First-principles data

r2SCAN+rVV10 gives HfBr4 adsorbed on bare Cu(111) (coverage 1.14 per nm², intact) a deformation energy of the surface of 0.26 eV, a deformation energy of the adsorbate of 2.64 eV, an interaction energy of the deformed adsorbate and surface of -4.67 eV, a nonlocal dispersion term of the adsorption energy of -0.86 eV, a zero-point energy change on adsorption of 0.00 eV and a highest harmonic wavenumber of the adsorbate of 202 cm-1.
DD-r2SCAN predicts that interstitial Ag in low quartz (silicon(IV) oxide) (M_tot = 1 μ_B at q = 0, M_tot = 0 μ_B at q = -1, metastable state at q = 0) (remark: one charge is never the lowest (negative U); such values missed their lab check) has a vertical emission energy if radiative (electron capture at charge 0) of 3.54 eV, a vertical photoionization energy (electron release from charge -1) of 6.06 eV, a vertical emission energy if radiative (hole capture at charge -1) of 4.52 eV and a vertical photoionization energy (hole release from charge 0) of 7.04 eV.
PBE0-D3(BJ)//ωB97X-D3(BJ) gives the gas-phase dissociative electron attachment e⁻ + V(NMe2)3 → V(NMe2)2 + NMe2⁻ (remark: not checked against measurements) a thermochemical threshold energy at 0 K of 2.57 eV.
HISS gives F on O's site in amorphous InGaZnO4 of low density (4.75 g/cm³) (at an O site originally bonded to Ga at 1.88 Å, Zn at 2.01 Å, In at 2.26 Å, In at 2.45 Å) (remark: a learned potential made the glass; not checked against measurements; one site in one model) a reaction energy of filling the O vacancy (negative if favourable) (from ½F2, charge 0 when empty and +1 when filled, Fermi level at the conduction band minimum) of -4.79 eV and a reaction energy of filling the O vacancy (negative if favourable) (from ½F2, charge +2 when empty and +1 when filled, Fermi level at the conduction band minimum) of -5.57 eV.
optB88-vdW//r2SCAN+rVV10 predicts that the reaction N-H* + Ru(EtCp)2 → N-Ru(EtCp)* + EtCpH (Ru(EtCp)2 = bis(ethylcyclopentadienyl)ruthenium) at a full inhibitor layer of methanesulfonic acid (bound by MeSO3H + NH2* → CH3SO3* + NH3; 3.4 per nm²) on a-Si₃N₄ with an areal density of 4.3 per nm² for NH₂ and 4.3 per nm² for NH (1.16 nm² supercell) (remark: not checked against measurements; its edge-sharing tetrahedra may be unusually reactive; one patch of a glass that a learned potential made; the slab has a lower form) has a reaction energy (from the separated reactants to the adsorbed products) of 2.43 eV and a reaction energy (from the separated reactants to the separated products) of 2.91 eV.
PBEsol ΔSCF on r2SCAN+rVV10 geometries gives a surface Ru atom (bonded to 9 Ru, and to F of the adsorbate; 0.1 Å above the adsorbate-free surface's top heavy atom; one of 7 alike) beside the adsorbed product of the step MoF6 → MoF5* + F* on bare Ru(0001) (coverage 0.99 per nm²) (remark: its lab check passed, but had no case like this; the product may have lower forms) a core-level Ru 3d5/2 binding energy (from the Fermi level, calibrated to one measured line) of 279.80 eV and a core-level Ru 3d5/2 binding-energy shift (relative to the substrate's own line) of -0.19 eV.
r2SCAN+rVV10 gives a surface Al atom (bonded to 3 O, and to F of the adsorbate; 0.3 Å above the adsorbate-free surface's top heavy atom) beside intact adsorbed XeF2 on clean (0001)-oriented α-Al₂O₃ surface (surface concentration Γ = 0.73 nm⁻²) (remark: at best metastable, as a reacted form is lower) a shortest bond length Al-O of 1.71 Å, a longest bond length Al-O of 1.74 Å and a bond length Al-F (to the adsorbate) of 1.79 Å.
r2SCAN+rVV10//rev-vdW-DF2 predicts that Al(acac) adsorbed on Ir(111) (acac: acetylacetonate) (remark: the same calculation in rev-vdW-DF2 missed its lab check) has a formation energy (against Al(s), CH4(g), H2O(g) and H2(g)) of 1.80 eV.
r2SCAN-D4//rev-vdW-DF2 predicts that solid In(C7H11N2)(Me)2 (C7H11N2 has SMILES CN(C)Cc1ccc[n-]1) (molecular crystal, space group P21/c, 4 formula units per primitive cell, hypothetical packing copied from the Al analogue) (remark: the same calculation in rev-vdW-DF2 missed its lab check on differences between like compounds; the real compound may be bridged, and far less volatile) has a static sublimation energy (no vibrations) of 97.6 kJ/mol, a sublimation enthalpy at 298 K (estimated as the static energy minus 2RT) of 92.6 kJ/mol and a D4 dispersion part of the static sublimation energy of 52.5 kJ/mol.
PBEsol on HSE06 geometries gives the Ga self-interstitial in wurtzite gallium mononitride in P6₃mc, #186 (charge +2, spin 1/2, about C3v symmetry, nucleus: N with 4 Ga at 1.93 to 1.95 Å, 5.85 Å from the atom with the most spin, mean of 3 alike) (remark: the sign means little, as η is near 1) a quadrupole coupling eQVzz/h of ¹⁴N of 0.11 MHz.
HSE06 on r2SCAN geometries gives an In atom (bonded to 5 O and 1 H; to 5 O without the defect; 2.06 Å from the defect) at interstitial H (charge -1; as H on metal; nearest metals In at 1.8 Å, In at 2.1 Å, Ga at 2.9 Å, In at 3.0 Å and Ga at 3.4 Å) in a-InGaZnO (In:Ga:Zn = 2:3:1) (remark: such values missed their lab check, which had only other elements; a learned potential made the glass; usually not the lowest form at this charge) a quadrupole coupling C_Q of ¹¹⁵In of -253 MHz.
optB88-vdW//rev-vdW-DF2 predicts that SiF₂(a) → SiF(a) + F(a) on the Mo(111) facet (remark: not checked against measurements) has a reaction energy (each species adsorbed separately) of -0.27 eV.